Compound & Space group & Theory & Result \\
\hline
CdGeAsP & Cc & r²SCAN & average electronic dielectric constant 12.42 \\
Cd$_3$Te$_2$S & No. 156 & r2SCAN+rVV10 and r2SCAN & average electronic dielectric constant 7.12 \\
tetragonal YOF & P4/nmm & r²SCAN & average electronic dielectric constant 3.18 \\
CdInSbTe & No. 160 & r2SCAN+rVV10 and r2SCAN & average electronic dielectric constant 10.96 \\
cubic barium yttrium tantalate & - & r²SCAN & average electronic dielectric constant 4.26 \\
potassium holmium sulfide KHoS$_2$ & No. 166 & r²SCAN & average electronic dielectric constant 4.50; ⟨ε$_{static}$⟩ 11.2; average polar phonon energy 36 meV; average phonon energy 21 meV \\
Cu2BeSiTe4 & I-42m & r2SCAN+rVV10 and r2SCAN & average electronic dielectric constant 10.71 \\
Bi$_4$Te$_3$S$_3$ & No. 160 & r2SCAN+rVV10 and r2SCAN & average electronic dielectric constant 16.83 \\